Simulation summary

| compound | space group | system | functional | remark | result |
|---|---|---|---|---|---|
| Ni₄Fe | Immm | +3% (100) biaxial strain, out-of-plane dimension fixed | PET-OMat-S (machine-learned potential) | - | total energy per atom referenced to zero strain 26.00 meV atom⁻¹; direction-averaged in-plane stress σip (positive for tension) 11.74 GPa |
| Na₈Se₃O | Pm-3m | - | LDA | doubtful | harmonic mean of the directional hole effective masses 1.262 m0 |
| moncheite (PtTe₂) | - | - | LDA (VWN) | - | near-Fermi-level density of states (DOS, window half-width ≈ 0.2 eV) 0.468 states/eV per atom |
| MgLiSeI | R3m | - | PBEsol | without LO-TO splitting | top zone-centre optical mode 384 cm^-1 |
| PtMgSrGe₂ | I-4m2 | ε_biax = +2.25% in the (001) plane | r²SCAN | without LO-TO splitting | top zone-centre optical mode 282 cm^-1 |
| Zr₄SiGe | Imma | - | r²SCAN | - | ΔHf -0.73 eV atom⁻¹ |
| Cu4Sn | I4/m | -0.8% biaxial strain in the (001) plane | PBEsol | - | lowest Γ-point phonon frequency excluding acoustic modes (imaginary reported as negative) 108.8 cm^-1 |
| SnLaKF₆ | P3 | - | HSE06 | without LO-TO splitting | top zone-centre optical mode 389 cm^-1 |